Calculations on Zn$_{12}$ScHfTi$_4$O$_7$N$_{11}$ (Pc) with r²SCAN yield a bulk modulus of 148 GPa.